Computed values

ZrF4 (amorphous), reaction Zr* + F* + Si(CH3)3(OCH3)(g) → Zr(OCH3)* + SiF(CH3)3(g) at a top Zr atom (originally bonded to 6 F), in-plane supercell area: 1.39 nm2 / ωB97M-V//r2SCAN+rVV10 (remark: not checked against measurements; one site of one small amorphous model) / ligand-uptake reaction energy -0.50 eV
fluorinated anatase TiO2(001), with 4.7 terminal F per nm², after adsorbing 6.2 HF per nm², 1.28 nm² cell / RPBE//r2SCAN+rVV10 (remark: a rebuilt layer, which a real surface needn't reach) / ΔV_vac relative to the unmodified surface, referenced to the bulk-like potential in the slab interior -0.40 eV
chd* → cyclo[CH2CHCHCHCHCH]* + H* on Mo(110) with 10.7 F nm⁻² preadsorbed, 1.12 nm² cell, chd: 1,3-cyclohexadiene / rev-vdW-DF2 (remark: the layer has a lower arrangement that the search missed; the layer rearranges into a higher form than its reference, and a lower one may exist) / C-H bond length in the transition state (breaking bond) 1.59 Å / absolute value of the transition-state imaginary frequency, frozen slab 817 cm-1 / transition-state net Bader charge of the adsorbate -0.79 e / ZPVE correction to the forward barrier height -0.12 eV
hafnium-doped Ga2O3 in the α (R-3c) phase (Hf on 6.25% of Ga sites, 2.6×10²¹ Hf atoms per cm³), neutral dopants on a regular lattice, r2SCAN cell of the dopant-free crystal, SOC off / DFT-r2SCAN (remark: the same calculation in HSE06 missed its lab check) / calculated host band gap change from the same number of free electrons alone (jellium countercharge, no dopant atoms) -0.038 eV / optical effective mass for the same electron doping modelled by a uniform neutralising background instead of dopants 0.536 m_0 / bare plasma frequency ωp of the dopant-free host with equally many electrons in jellium 2.58 eV
ferroelectric o-phase (Pca21) ZrO2 (111) layer between two grounded Ru (0001) contacts, 6 cation planes thick, hcp Ru strained to fit the film, abrupt single-domain model, polarization counted from cubic fluorite, with 1/2 O removed for each outermost cation at its top interface, at the top electrode / PBEsol with a finer k-mesh on r2SCAN+rVV10 geometries (remark: the same calculation in r2SCAN+rVV10 missed its lab check; includes any change in the interface's bonding) / ΔφBn on switching P from pointing toward the electrode to pointing away from it -0.01 eV
gaseous SnCl2(OEt), name: dichloro(ethoxo)tin / binary-encounter-Bethe (BEB) theory on Hartree-Fock orbitals with an ωB97M-V threshold (remark: this method missed its lab check) / maximum total electron-impact ionization cross section 15.9 Å²
NbAl3 in I4/mmm, D0₂₂-type, [010] shear on (001), only the resolved shear stress nonzero / DFT-r2SCAN (remark: past the first instability in r2SCAN) / stored elastic energy under 24.5% shear deformation 282.4 meV/atom / stored elastic energy under 28% shear deformation 349.6 meV/atom / stored elastic energy under 31.5% shear deformation 418.2 meV/atom / stored elastic energy under 35% shear deformation 485.2 meV/atom / stored elastic energy under 38.5% shear deformation 549.6 meV/atom
transition state of the gas-phase abstraction Pt(acac)2 + O → Pt(CH3C(O)CHC(CH2)O)(acac) + OH, triplet path; acac: acetylacetonate / ωB97X-D3(BJ) / r_C–H (breaking bond) 1.27 Å / breaking-bond C-H MBO 0.58 / length of the forming O–H bond 1.25 Å / Mayer bond order of the forming O-H bond 0.46
B interstitial in a-Ta50N32O18, initial guess: largest voids, structure relaxed, mean across sites / DFT-r2SCAN (remark: a learned potential made the glass) / B Bader charge at the local minimum 0.59 e / volume of the Bader basin of B at its resting site 7.5 Å3 / magnetic moment of B at rest 0 Bohr magnetons / shortest interatomic distance from B after relaxation 1.55 Å
amorphous In-Ga-Zn-O (In:Ga:Zn = 2:1:3), Ga atom (bonded to 4 O; 3.75 Å from the defect) at interstitial H (charge -1; as a hydroxyl; nearest metals In at 2.3 Å, In at 2.5 Å, Zn at 2.5 Å, Zn at 2.6 Å and Zn at 2.7 Å) / LAK on r2SCAN geometries (remark: such values missed their lab check; a learned potential made the glass; metals trap two of the electrons, and in HSE06 such forms are almost never as stable as charge +1) / ⁷¹Ga NMR quadrupolar coupling parameter C_Q 12.8 MHz
Ti–O bond cleavage in Ti(OH)3-OTi(OH)3 (TiO2 cluster model) by HF2⁻ and NH4⁺ in aqueous solution, 1 M pre-complexed etchant, +3 explicit H2O, new metal-ligand bond forms first / LC-ωPBE-D3(BJ)/SMD//B3LYP-D4 (remark: this method missed its lab check; the change with temperature is unreliable; B3LYP-D4 and ωB97M-V disagree, so the saddle may be misplaced; the metal has fewer neighbors than in many solids, so may react far more easily than its film; the metal may hold too few waters; ωB97M-V's barriers on metals are below measured ones; forms with a further bridge, which can be much lower, were left out) / log10 of the pseudo-first-order Eyring rate constant per bond in s⁻¹ at 80 °C and 1 mol/L preassociated etchant 6.2
(10-14) MgCl2 surface, top Mg atom (originally bonded to 5 Cl) carrying 1 tfac (the surface has 1 Cl fewer; tfac = trifluoroacetylacetonate), in-plane supercell area: 1.56 nm2 / r2SCAN+rVV10 / Bader charge of the Mg atom 1.75 e / net Bader charge of all ligands -0.91 e / Δz of the Mg atom (positive outward) 0.08 Å / d_min(Mg–surface) 2.41 Å / Nb(Mg–surface), remaining 4
gaseous Ru(C4H6)(CO), name: (butadiene)(carbonyl)ruthenium / G0W0@ωB97X-D3(BJ)//ωB97X-D3(BJ) (remark: not checked against measurements) / electron binding energy of occupied level 13, numbered downward from the highest with degenerate levels taken together 17.9 eV / electron binding energy of occupied level 14, numbered downward from the highest with degenerate levels taken together 20.7 eV / electron binding energy of occupied level 15, numbered downward from the highest with degenerate levels taken together 22.8 eV / electron binding energy of occupied level 16, numbered downward from the highest with degenerate levels taken together 25.6 eV / electron binding energy of occupied level 17, numbered downward from the highest with degenerate levels taken together 33.5 eV
hydroxylated wurtzite ZnO(0001), with 5.6 bridging OH per nm², surface Zn atom (bonded to 4 O; 1.3 Å below the adsorbate-free surface's top heavy atom; one of 4 alike) beside intact adsorbed HfCp(NMe2)3, coverage 0.92 per nm² / r2SCAN on r2SCAN+rVV10 geometries (remark: the slab has an unscreened polarization field; partly dissociated, with a bond stretched by over 18%; a bond of the surface opens; less sure, as electrons probably drifted into a level that the hole pulls down) / Bader charge on Zn in the core-hole state, including the charge of the hole 1.84 e
Pt at the coincidence interface of Cu(111) with two sheets of graphene, one solute atom per 0.66 nm², matched at 12:13 surface cells, rotated by 16.1°, graphene strained by -1.5% and -1.5% / r2SCAN+rVV10 (remark: the same calculation in r2SCAN missed its lab check; an idealized interface, with no sites tried inside the graphene) / Rice-Wang embrittlement energy per solute atom, signed negative for embrittlers and positive for cohesion enhancers, solute ending up on the Cu fracture surface 0.06 eV / change in work of separation per unit area (solute on the Cu fracture surface) 0.01 J m-2
H–Si(100)(2×1) with one Si–H bond per dimer atom, band of the Mo-Cl stretch of Cl bonded to Mo (one mode per cell) at the reacting site after the step Si-H* + MoOCl4 → Si-MoOCl3* + HCl, slab model with a cell area of 1.2 nm² / DFT-PBEsol (remark: not checked against measurements; the product may have lower forms) / IR intensity per cell with the field normal to the surface 64 km/mol
bare AlN(10-10) surface, ordered monolayer of the amine C12H27N (R-NH2 → RNH2*, R = dodecyl), surface density 2.59 molecules per nm², 2 in each cell / optB88-vdW on rev-vdW-DF2 geometries (remark: not checked against measurements; protons moved, so the layer isn't quite the equation's product) / grafting energy per molecule from the vapour onto the ungrafted surface (favourable when negative) -3.86 eV
amorphous InGaZnO4 slab, bare before 12.0 HCl per nm² were added, recoil ejection of Ga(OH2) from the surface, COM kick to Ga(OH2) along the outward normal, E_recoil = 20.41 eV, 4 Ga-O bonds to slab, group's Ga at depth 6.90 Å from topmost atom, A_cell = 1.16 nm², T = 0 K, one run / r2SCAN molecular dynamics (remark: may be off, as the trajectory didn't conserve energy well; a learned potential made the glass) / ΔE_pot(t = 78.57 fs) 8.99 eV / ΔE_pot(t = 95.56 fs) 9.11 eV / ΔE_pot(t = 122.76 fs) 8.41 eV / ΔE_pot(t = 147.21 fs) 8.83 eV / ΔE_pot(t = 165.12 fs) 8.84 eV / ΔE_pot(t = 180.3 fs) 8.62 eV
CaF2(111), ligand transfer F* + Hhfac → hfac* + HF, which hands hfac to a top Ca atom (originally bonded to 7 F), 1.52 nm² cell / ωB97M-V//r2SCAN+rVV10 (remark: r2SCAN+rVV10 missed its lab check on barriers; a higher saddle may lie on the way; a lower path may exist; no saddle was found) / overall activation barrier including product desorption (maximum energy increase from any state to a subsequent one) 1.02 eV
short-circuited metal-insulator-metal stack (metal: Pt(111), insulator: wurtzite Al0.67Sc0.33N(0001)), 8 cation planes thick, ordered alloy with zigzag chains of the rarer cation, fcc Pt strained to fit the film, abrupt single-domain model, with Sc in place of all the outermost cations at its top interface, at the bottom electrode / TASK on r2SCAN+rVV10 geometries (remark: the same calculation in r2SCAN+rVV10 missed its lab check; includes any change in the interface's bonding) / ΔφBn on switching P from pointing toward the electrode to pointing away from it -0.17 eV
amorphous In-Ga-Zn-O (In:Ga:Zn = 3:1:1), O atom (bonded to 3 In and 1 Ga; 2.68 Å from the defect) at an O vacancy holding two H (charge 0; as two H on metals; the missing O was bonded to 4 In; nearest metals In at 2.1 Å, In at 2.2 Å, In at 2.4 Å, In at 2.6 Å and In at 3.8 Å) / HSE06 on r2SCAN geometries (remark: such values missed their lab check; a learned potential made the glass; the structure isn't a minimum in HSE06) / ¹⁷O quadrupolar coupling constant C_Q -3.43 MHz
regular (non-defect) O atom near the Si4O5N2-on-Si(001) interface, 0.2 Å into the Si from interface 1, total charge +1, reaction: H in a bond of the channel → H on the interface's O / DFT-r2SCAN (remark: one path at one site in one model; an end point may not be fully relaxed; the reactants have a lower arrangement; not checked against measurements) / total-energy change from initial to final state -0.16 eV
bare Ge(100) slab with p(2×2) dimer buckling, C atom (bonded to H and 2 C; one of 2 alike) of intact adsorbed MgCp2, 0.78 nm⁻² coverage / r2SCAN ΔSCF on r2SCAN+rVV10 geometries (remark: its lab check passed, but had no case like this; partly dissociated, with a bond stretched by over 18%; less sure, as electrons probably drifted into a level that the hole pulls down) / binding energy Eb of the carbon 1s level with respect to the vacuum level of the surface without adsorbates (calibrated to one measured line) 288.90 eV
amorphous In-Ga-Zn oxide (In:Ga:Zn = 10:1:1), O atom (bonded to 3 In and 1 Zn; 2.64 Å from the defect) at an O vacancy with one H 2.5 Å away (charge -1; as H on metal; the missing O was bonded to 2 In and 1 Ga; the metals nearest to the vacant site are In at 1.4 Å, Ga at 1.6 Å, In at 2.2 Å, In at 3.2 Å and In at 3.5 Å) / DFT-r2SCAN (remark: not checked against measurements; a learned potential made the glass; metals trap two of the electrons, and in HSE06 such forms are almost never as stable as charge +1; without the cell's charged background, about 0.2 eV higher per unit of positive charge; with the core hole its sign may differ) / initial-state contribution to the O 1s binding energy shift from the average over O atoms in the defect-free film 0.37 eV / O 1s binding energy shift without final-state effects, relative to the same atom in the absence of the defect -0.13 eV
4H-SiC in P63mc, Ti-on-Si substitution neighboring a Cl-on-C substitution (Ti_Si–Cl_C), 4H polytype, charge -1, spin 1, on the quasi-cubic site of C and the quasi-cubic site of Si, about Cs symmetry, nucleus: C with 3 Si at 1.81 to 1.82 Å and 1 Ti at 2.05 Å, 2.05 Å from the atom with the most spin, mean of 3 alike / DFT-HSE06 / smallest-magnitude principal value of the ¹³C hyperfine tensor -3.82 MHz / A(¹³C) principal value (second largest in magnitude) -6.73 MHz / principal ¹³C hyperfine coupling constant of largest magnitude -8.87 MHz / core-polarization contribution to the ¹³C isotropic hyperfine coupling constant -0.02 MHz
TiSi2 in Cmcm, Pt migration by the vacancy mechanism, on Si's site, paired with a vacancy of Si, axes a < c < b, rich limits set by the pure elements or spontaneous vacancies, ignoring other compounds / DFT-r2SCAN (remark: this method missed its lab check; diffusion in real samples may be far faster) / diffusion activation energy at the equilibrium vacancy concentration under Ti-rich conditions 1.59 eV / diffusion activation energy at the equilibrium vacancy concentration under Si-rich conditions 2.30 eV
Si–O bond cleavage by aqueous F⁻ in the low-k organosilicate cluster model Si(CH3)(OH)2-OSiH3, no added explicit water, 1 mol L⁻¹ etchant, associative reaction path / PBE0-D3(BJ)/SMD//B3LYP-D4 (remark: this method missed its lab check; with so few waters the barrier may be far off) / Gibbs free energy of activation ΔG‡ at 25 °C for the greatest climb from the reactants or any previously reached minimum 39.3 kJ/mol / log10(k_Eyring/s⁻¹) per bond at 25 °C with 1 mol/L etchant 5.9
(111) facet of In2O3 in the bixbyite structure, hydroxylated to 3.4 bridging OH per nm², N atom (in C9H17N2Zr; bonded to 2 C and Zr) of the adsorbed product of the step O-H* + ZrCp(NMe2)3 → O-Zr(C5H5)(NMe2)2* + HNMe2, 0.56 nm⁻² coverage / r2SCAN on r2SCAN+rVV10 geometries (remark: the product may have lower forms) / N Bader charge (ground state) -1.28 e / Bader charge on N in the core-hole state, including the charge of the hole -1.20 e / change in adsorbate Bader electron population from the ground state to the core-hole state (overestimates electron transfer) 0.23
Pd2Si in P-62m, Mo-on-Pd substitution (Mo_Pd), lowest-energy inequivalent site / DFT-r2SCAN (remark: not checked against measurements) / Mo impurity formation energy, referenced to bulk Mo and bulk Pd 1.74 eV
NbN in P-6m2, Sb diffusion via vacancies, Nb-site substitutional–vacancy pair, vacancy also on the Nb site / DFT-r2SCAN (remark: not checked against measurements) / binding energy of the solute–vacancy pair (positive values mean binding) 0.31 eV
Al2O3 in the amorphous state, one triplet O2 molecule, at one cell's bottleneck, in a ring of 5 Al and 5 O atoms, centred 1.92 Å from the nearest atom of the undisturbed glass, closest contact O to Al 2.14 Å / r2SCAN on r2SCAN+rVV10 geometries (remark: not checked against measurements; a learned potential made the glass; the search can miss sites where the gas takes an electron or reacts; for the intact gas, which may also react with the glass; the gas is partly an ion, which semilocal DFT favours; some of the gas's spin passes to the glass; a lower path may be missing) / activation energy for permeation, from the gas phase to the top of the easiest path through the glass 4.12 eV / diffusion energy barrier ΔE_diff (top of the easiest pathway through the glass, with the lowest-energy site as zero) 3.37 eV
amorphous In-Ga-Zn-O (In:Ga:Zn = 1:3:6), O atom (bonded to 1 In, 1 Ga and 2 Zn; 2.97 Å from the defect) at an O vacancy with one H 2.3 Å away (charge -1; as H on metal; the missing O was bonded to 1 Ga and 3 Zn; the metals nearest to the vacant site are Ga at 1.5 Å, Zn at 1.7 Å, Zn at 1.7 Å, Zn at 2.6 Å and In at 3.4 Å) / HSE06 on r2SCAN geometries (remark: such values missed their lab check; a learned potential made the glass; metals trap two of the electrons, and in HSE06 such forms are almost never as stable as charge +1) / ¹⁷O quadrupolar coupling constant C_Q -3.26 MHz